| crystal | symmetry | case | functional | remark | result |
|---|---|---|---|---|---|
| hexagonal Al3Ir | P6_3/mmc | suspended (11-20)-oriented film, 0.21 nm in thickness,, 1 atom thick, at 300 K, current in the [1-100] direction | PBEsol + non-self-consistent spin-orbit coupling on rescaled r2SCAN geometries | not checked against measurements; partly reconstructed from the ideal cut | ballistic conductance per unit width at E − EF = -0.2 eV 1.65 G₀/nm; ballistic conductance per unit width at E − EF = -0.1 eV 2.65 G₀/nm; ballistic conductance per unit width at E − EF = +0.1 eV 2.00 G₀/nm; ballistic conductance per unit width at E − EF = +0.2 eV 1.83 G₀/nm |
| Ta2Si | I4/mcm | free-standing 0.72 nm thick (100) film, 7 atomic layers, both faces Si-terminated, 300 K, current along [010] | RPBE on rescaled r2SCAN geometries | not checked against measurements | ballistic conductance per unit width at E − EF = -0.2 eV 3.48 G₀/nm; ballistic conductance per unit width at E − EF = -0.1 eV 4.17 G₀/nm; ballistic conductance per unit width at E − EF = +0.1 eV 3.93 G₀/nm; ballistic conductance per unit width at E − EF = +0.2 eV 3.51 G₀/nm |
| RuSi | Pm-3m | free-standing 1.44 nm thick (110) film, 7 atomic layers, 300 K, current along [1-10] | PBEsol + non-self-consistent spin-orbit coupling on rescaled r2SCAN geometries | not checked against measurements | ballistic conductance per unit width at E − EF = -0.2 eV 9.73 G₀/nm; ballistic conductance per unit width at E − EF = -0.1 eV 8.90 G₀/nm; ballistic conductance per unit width at E − EF = +0.1 eV 7.24 G₀/nm; ballistic conductance per unit width at E − EF = +0.2 eV 6.84 G₀/nm |
| HfN | Fm-3m | free-standing 1.8 nm thick (100) film, 8 atomic layers, 300 K, current along [011] | RPBE on rescaled r2SCAN geometries | not checked against measurements | ballistic conductance per unit width at E − EF = -0.2 eV 22.2 G₀/nm; ballistic conductance per unit width at E − EF = -0.1 eV 22.3 G₀/nm; ballistic conductance per unit width at E − EF = +0.1 eV 22.6 G₀/nm; ballistic conductance per unit width at E − EF = +0.2 eV 23.4 G₀/nm |
| orthorhombic HfSi2 | Cmcm | suspended (110)-oriented film, 1.89 nm in thickness,, 32-layer slab, Si-terminated on both sides, outermost Si–Si interlayer spacing 0.38 Å before relaxation, transport along [001] at 300 K | RPBE on rescaled r2SCAN geometries | not checked against measurements | ballistic conductance per unit width at E − EF = -0.2 eV 6.17 G₀/nm; ballistic conductance per unit width at E − EF = -0.1 eV 6.63 G₀/nm; ballistic conductance per unit width at E − EF = +0.1 eV 6.05 G₀/nm; ballistic conductance per unit width at E − EF = +0.2 eV 6.42 G₀/nm |
| cubic TaC | Fm-3m | suspended (100)-oriented film, 1.34 nm in thickness,, 6-layer slab at 300 K, current in the [001] direction | PBEsol on rescaled r2SCAN geometries | not checked against measurements | ballistic conductance per unit width 15.0 G₀/nm; ballistic conductance normalised to cross-sectional area 0.872 ×10¹⁵ S/m²; specific ballistic conductance (G/A) divided by its bulk value 0.917; σ/σ_bulk (same constant τ) 0.819 |
| tetragonal TaP | I4_1md | suspended (100)-oriented film, 1.83 nm in thickness,, 11-layer slab at 300 K, current in the [010] direction | RPBE on rescaled r2SCAN geometries | not checked against measurements; functionals differ widely on its moments | ballistic conductance per unit width 3.78 G₀/nm; ballistic conductance normalised to cross-sectional area 0.159 ×10¹⁵ S/m²; specific ballistic conductance (G/A) divided by its bulk value 3.15; σ/σ_bulk (same constant τ) 1.83; majority-spin ballistic conductance fraction G_maj/(G_maj + G_min) 47 % |
| cubic Nb3Al | Pm-3n | suspended (111)-oriented film, 1.09 nm in thickness,, 15 atomic layers thick, Al-terminated top and bottom, current in the [10-1] direction at 300 K | PBEsol on rescaled r2SCAN geometries | not checked against measurements | ballistic conductance per unit width at E − EF = -0.2 eV 3.93 G₀/nm; ballistic conductance per unit width at E − EF = -0.1 eV 3.68 G₀/nm; ballistic conductance per unit width at E − EF = +0.1 eV 2.64 G₀/nm; ballistic conductance per unit width at E − EF = +0.2 eV 2.52 G₀/nm |